Calculated properties

G0W0@ωB97X-D3(BJ)//ωB97X-D3(BJ) run on gaseous SiH2(PH3), name: dihydrido(phosphine)silicon (remark: not checked against measurements) finished: BE of occupied level 6 (levels counted from the highest, degeneracies grouped) = 22.4 eV
r2SCAN ΔSCF on HSE06 geometries run on Al2O3/GaN(0001) stack, O atom (bonded to 1 H at 0.97 Å and 2 Al at 1.81 to 1.89 Å; bonded to the added H; 3.1 Å into the amorphous Al2O3 from the interface at the Ga face (0001) of GaN) at an O vacancy with added H (charge +3; 2.7 Å into the amorphous Al2O3 from the interface at the Ga face (0001) of GaN) in a stack (remark: atoms' shifts narrowly missed their lab check; one small model of the interface; the glass has partly ordered; includes a wider rearrangement of the stack; atoms move off their sites; the passivant doesn't stay bonded at the defect) finished: O 1s BE shift vs. the same atom without the defect = 3.90 eV